Computed values

Q: What does HSE12s give for a Cl substitutional on Te in cobalt(II) telluride in No. 129 (1-in-16 replacement) (remark: doubtful: the cells may be in different spin or electronic states, so their differences needn't come from the stated change)?
A: The electronic density of states near the Fermi level (within about 0.4 eV) is 0.493 states/eV per atom.

Task: estimate the EAM (force field) result for Ni3Ti5 in No. 229.
Answer: polycrystalline longitudinal elastic wave velocity vl 5.403 km s⁻¹, shear sound speed (polycrystalline) 2.461 km s⁻¹ and θD from the mean sound velocity 333.8 K

Q: What does HSE06 give for a Sn substitutional on In in InPt6W in No. 123 (1-in-4 replacement)?
A: The substitutional energy is 0.60 eV.

Q: What does r²SCAN+D3(BJ)-ATM give for GaInSrO4 in No. 74?
A: The mh* (harmonic average over directions) is 2.266 m0, the maximum zone-centre phonon frequency ω_max of the modelled cell is 653.1 cm-1 and the mixing energy relative to SrIn2O4 and SrGa2O4 in the Fd-3m structure is 7.316 meV atom⁻¹.

Q: What does r²SCAN+rVV10 give for a Si substitutional on Ge in Al4CoSc2Ge2 in No. 139 (1-in-8 replacement)?
A: The substitutional energy is 0.19 eV.

Task: estimate the HSE06 result for SnAg(1 0 0) surface in No. 87 (t_film = 5.3 Å).
Answer: theoretical bandgap 0.00 eV

Q: What does HISS give for a neutral Ti-on-Cu antisite in TiMoCu in P4/nmm (24-atom cell)?
A: The electronic density of states near the Fermi level (within about 0.4 eV) is 0.489 states/eV per atom.

Task: estimate the r2SCAN result for an As substitutional on S in a sheet of niobium disulphide (1-in-24 replacement).
Answer: lattice parameter a 3.409 Å, thickness between the outermost atoms 3.334 Å, average distance from the dopant site to its 3 nearest neighbors 2.601 Å and per-atom area change ΔA/A0 0.878 %

Q: What does HSE06 give for a neutral O vacancy (site 1 of 2) in Zn3Rb2O4 in No. 15 (pure-element reservoirs, 36-atom supercell) (remark: doubtful: it includes the strain energy of another functional's geometry)?
A: The formation energy is 4.14 eV.

Task: estimate the PBEsol result for SnPb2Si3C4Ge2 in P1.
Answer: atomic volume 17.1 Å^3/atom

Q: What does r2SCAN give for a Ru substitutional on Sr in tetragonal strontium titanium oxide in No. 140 (1-in-8 replacement)?
A: The M_tot per cell is 4 μ_B and the largest on-site spin moment is 3.029 μ_B.

Task: estimate the HISS result for SnTiHf2S8 in No. 156.
Answer: theoretical width of the largest electronic gap close to EF 1.663 eV and theoretical E_LUMO − E_HOMO 1.663 eV

Task: estimate the HSE06 result for RhSrKH6 in No. 216.
Answer: theoretical width of the largest electronic gap close to EF 4.409 eV and theoretical E_LUMO − E_HOMO 4.409 eV

Q: What does r2SCAN give for AlTi8S9 in No. 160 (far configuration)?
A: The electronic density of states near the Fermi level (within about 0.4 eV) is 0.344 states/eV per atom.

Task: estimate the PBEsol result for CaBaCs4Cl4IBr3 in No. 38 (remark: doubtful).
Answer: mh* (harmonic average over directions) 2.065 m0

Task: estimate the HISS result for Zn2HgCd2Se5(11-20) surface in No. 160 (t_film = 4.2 Å).
Answer: theoretical min. direct gap 3.030 eV

Task: estimate the r²SCAN+rVV10 result for a neutral vanadium-on-Mn antisite in manganese pyrovanadate in No. 2 (66 atoms per supercell).
Answer: M_tot per cell 58 μ_B and largest on-site spin moment 4.234 μ_B

Q: What does PBEsol give for PtRh2(1 0 0) surface in No. 139 (t_film = 4.1 Å)?
A: The E_surf is 2.69 J/m².

Q: What does MACE-MPA-0 (machine-learned potential) give for Pd2Rb3CsH4 in No. 38?
A: The E_f is -0.25 eV per atom.

Task: estimate the HSE06 result for a Mn substitutional on Ir (10-fold site) in SnIrZr in No. 190 (1-in-12 replacement) (remark: doubtful: it includes the strain energy of another functional's geometry).
Answer: substitutional energy 4.16 eV

Task: estimate the PBEsol+DMFT result for nickel sulfarsenide(0 1 0) surface in No. 29 (t_film = 11.2 Å).
Answer: max. long-lived d moment (PM state) 0.195 μ_B, largest instantaneous d-electron local moment 1.063 μ_B and QP mass enhancement 1.343

Q: What does AM05 give for a vanadium substitutional on Mo in Cr4MoNb in No. 216 (1-in-4 replacement)?
A: The electronic density of states near the Fermi level (within about 0.4 eV) is 1.278 states/eV per atom.

Task: estimate the HSE06 result for In2Zr6N(1 1 1) surface in No. 225 (t_film = 15.4 Å).
Answer: theoretical bandgap 0.00 eV

Q: What does PBEsol give for Al2Ag2Y(1 1 0) surface in No. 129 (t_film = 6.4 Å)?
A: The E_surf is 1.40 J/m².